Calculated properties

Q: What does r2SCAN give for NbPdSi (P-62m)?
A: The near-Fermi-level density of states (DOS, window half-width ≈ 0.2 eV) is 0.815 states/eV per atom.

Task: estimate the WC result for YCo3B2 (P6/mmm) (pressure: 10 GPa).
Answer: near-Fermi-level density of states (DOS, window half-width ≈ 0.2 eV) 0.507 states/eV per atom

Task: estimate the HSE06 result for SrCa2LaNi (P4/mmm) ((100) in-plane biaxial strain of -1.5%).
Answer: near-Fermi-level density of states (DOS, window half-width ≈ 0.2 eV) 0.542 states/eV per atom, energy difference ΔE with respect to the unstrained lattice 3.596 meV atom⁻¹ and average in-plane normal stress (+ tensile, − compressive) -1.063 GPa

Q: What does HISS give for In2AgZn (P4mm)?
A: The near-Fermi-level density of states (DOS, window half-width ≈ 0.2 eV) is 0.299 states/eV per atom.

Q: What does HSE06 give for Ti2ZnGa (P4/mmm)?
A: The near-Fermi-level density of states (DOS, window half-width ≈ 0.2 eV) is 0.598 states/eV per atom, the mean Fermi speed is 4.589 10⁵ m/s, the G_Hill is 59.78 GPa, the Hill-averaged Young's modulus is 153.8 GPa, the C11 is 169.2 GPa and the C12 is 99.54 GPa.

Task: estimate the r2SCAN result for MgLu2Zn (P4/mmm) (lattice parameters set to MgLa2Zn values).
Answer: near-Fermi-level density of states (DOS, window half-width ≈ 0.2 eV) 0.734 states/eV per atom, mean Fermi speed 3.976 10⁵ m/s, direction-averaged Drude plasma frequency 4.102 eV, ħω_p,ab 4.174 eV, ħω_p,c 3.952 eV and directionally averaged resistivity–mean free path product 15.20 10⁻¹⁶ Ω m²

Q: What does N12 give for HfMoWC2 (R3m)?
A: The near-Fermi-level density of states (DOS, window half-width ≈ 0.2 eV) is 0.681 states/eV per atom.

Task: estimate the MS-PBEl result for LaY2Cd (Pmm2).
Answer: near-Fermi-level density of states (DOS, window half-width ≈ 0.2 eV) 1.155 states/eV per atom and mean Fermi speed 2.372 10⁵ m/s

Q: What does SCC-DFTB (tight binding) give for hcp Ag (P63/mmc) (+2.25% shear strain between [0001] and [11-20])?
A: The near-Fermi-level density of states (DOS, window half-width ≈ 0.2 eV) is 0.344 states/eV per atom, the mean Fermi speed is 11.39 10⁵ m/s, the energy difference ΔE with respect to the unstrained lattice is 0.115 meV atom⁻¹ and the stress in shear is 0.224 GPa.

Q: What does vdW-DF3-opt2 give for CaBi (P63/mmc) ((0001) in-plane biaxial strain of +1.6%)?
A: The near-Fermi-level density of states (DOS, window half-width ≈ 0.2 eV) is 0.356 states/eV per atom, the mean Fermi speed is 7.305 10⁵ m/s and the average in-plane normal stress (+ tensile, − compressive) is 1.247 GPa.

Task: estimate the HSE06 result for ScPdAuSn (F-43m) (lattice parameters set to ScPdCuSn values).
Answer: near-Fermi-level density of states (DOS, window half-width ≈ 0.2 eV) 0.269 states/eV per atom and mean Fermi speed 7.906 10⁵ m/s

Task: estimate the LDA result for Y2ScAg (P4mm).
Answer: near-Fermi-level density of states (DOS, window half-width ≈ 0.2 eV) 1.454 states/eV per atom and mean Fermi speed 2.322 10⁵ m/s

Task: estimate the PBEsol result for Zr2AgAl3 (R-3m).
Answer: near-Fermi-level density of states (DOS, window half-width ≈ 0.2 eV) 0.851 states/eV per atom, G_Hill 81.36 GPa, Hill-averaged Young's modulus 200.2 GPa, C11 234.6 GPa, C12 60.37 GPa and C13 71.34 GPa

Task: estimate the TM result for B2 MnPd (Pm-3m) ((001) in-plane biaxial strain of -2.4%) (remark: not the ground state).
Answer: near-Fermi-level density of states (DOS, window half-width ≈ 0.2 eV) 0.454 states/eV per atom, mean Fermi speed 5.363 10⁵ m/s, spin polarisation of the electronic states near the Fermi level -43.15 %, maximum site-projected spin moment 3.964 μB and average in-plane normal stress (+ tensile, − compressive) 1.567 GPa
Measurements on unstrained MnPd (CuAuI type, P4/mmm) find an ordered moment of 4.4 μB (for Mn, 298 K, neutron diffraction).

Task: estimate the r²SCAN+SOC result for TaNbSi3C5 (P3m1) (remark: doubtful: the average over energy may be far from the value at the Fermi level itself, and can even change the other way).
Answer: near-Fermi-level density of states (DOS, window half-width ≈ 0.2 eV) 0.310 states/eV per atom

Q: What does PBEsol give for Sr2Zn (I4/mmm) (remark: doubtful)?
A: The near-Fermi-level density of states (DOS, window half-width ≈ 0.2 eV) is 0.818 states/eV per atom and the mean Fermi speed is 4.171 10⁵ m/s.

Task: estimate the r2SCAN result for Co2AlGe (P4/mmm) (lattice parameters set to Co2AlSi values).
Answer: near-Fermi-level density of states (DOS, window half-width ≈ 0.2 eV) 0.239 states/eV per atom, mean Fermi speed 7.212 10⁵ m/s, spin polarisation of the electronic states near the Fermi level 49.02 % and maximum site-projected spin moment 0.741 μB

Q: What does r2SCAN give for Pt2Al (Fm-3m)?
A: The near-Fermi-level density of states (DOS, window half-width ≈ 0.2 eV) is 0.306 states/eV per atom, the mean Fermi speed is 10.04 10⁵ m/s, the direction-averaged Drude plasma frequency is 7.733 eV and the directionally averaged resistivity–mean free path product is 9.624 10⁻¹⁶ Ω m².

Task: estimate the PBEsol result for Sn3NbGa2N2 (P3m1).
Answer: near-Fermi-level density of states (DOS, window half-width ≈ 0.2 eV) 0.401 states/eV per atom

Q: What does r2SCAN give for In4P3As (R-3m)?
A: The near-Fermi-level density of states (DOS, window half-width ≈ 0.2 eV) is 0.475 states/eV per atom, the G_Hill is 38.48 GPa, the Hill-averaged Young's modulus is 99.63 GPa, the C11 is 130.6 GPa, the C12 is 53.99 GPa and the C13 is 58.85 GPa.

Task: estimate the PBEsol result for MoAs2 (C2/m) (-1.6% biaxial strain in the (001) plane).
Answer: near-Fermi-level density of states (DOS, window half-width ≈ 0.2 eV) 0.311 states/eV per atom, energy difference ΔE with respect to the unstrained lattice 8.354 meV atom⁻¹ and average in-plane normal stress (+ tensile, − compressive) -5.304 GPa

Q: What does PBEsol give for TaNi2Cu (Pmmm)?
A: The near-Fermi-level density of states (DOS, window half-width ≈ 0.2 eV) is 0.732 states/eV per atom, the mean Fermi speed is 3.518 10⁵ m/s, the G_Hill is 62.95 GPa, the Hill-averaged Young's modulus is 172.1 GPa, the Poisson's ratio (Voigt–Reuss–Hill average) is 0.367 and the v_L (polycrystal) is 4.968 km/s.

Q: What does MS-PBEl give for Ca2HfZrAs4 (P2/m) (lattice parameters set to Ca2HfZrP4 values)?
A: The near-Fermi-level density of states (DOS, window half-width ≈ 0.2 eV) is 0.140 states/eV per atom.

Task: estimate the HSE06 result for V3Mo2 (I4/mmm).
Answer: near-Fermi-level density of states (DOS, window half-width ≈ 0.2 eV) 0.803 states/eV per atom